Computed values

crystal; symmetry; theory; G [GPa]; Young's modulus (Y) [GPa]; lab value
pyrite IrTe2; -; r2SCAN+rVV10; 63; 161; -
Pt2HfO6; Pmn21; r2SCAN; 99; 260; -
Al2SnS4; I4; r2SCAN; 22; 52; -
Pt4Cu2SiB2S10; P2221; r2SCAN; 44; 115; -
ordered CdAs0.5P0.5; P212121; r2SCAN+rVV10; 30; 78; -
beta-Pt2Si; -; r2SCAN; 33; 95; -
Ag4ZnP12; P21/c; r2SCAN; 32; 82; -
TiO2(B); -; r2SCAN; 67; 182; "TiO2 (phase not stated): shear modulus = 112 GPa (298 K, isotropic average from single-crystal elastic constants); TiO2 (tetragonal): Young's modulus = 280 GPa"
MgO2; Pnnm; r2SCAN; 85; 212; -
Ge31Si; P-4m2; r2SCAN; 56; 133; -
B22P3S4; P-3m1; r2SCAN; 55; 133; -
Ba2Se7O16; P1; r2SCAN; 10; 23; -